Simulation summary

ωB97M-V//r²SCAN+rVV10 run on fivefold-coordinated site on FeF3(01-12), reaction Fe* + F* + SiBr4(g) → FeBr* + SiFBr3(g) at a top Fe atom (originally bonded to 5 F), simulation cell with a 1.33 nm² cross-section parallel to the surface (remark: not checked against measurements; a state may be metastable) finished: reaction energy for uptake of the ligand = -0.77 eV
r²SCAN ΔSCF on r²SCAN+rVV10 geometries run on bare β-Ga2O3(010), Si atom (in H8NSi3; bonded to 3 H and N; Si-N 1.78 Å) of reacted trisilylamine (split into H8NSi3 (on Ga and O) and H (on Ga)), coverage 0.73 per nm² (remark: its lab check passed, but had no case like this; the surface is metastable, as it has a lower form; other products may be lower) finished: Si 2p3/2 BE (vs. E_vac of the adsorbate-free surface, one-point calibration to experiment) = 107.93 eV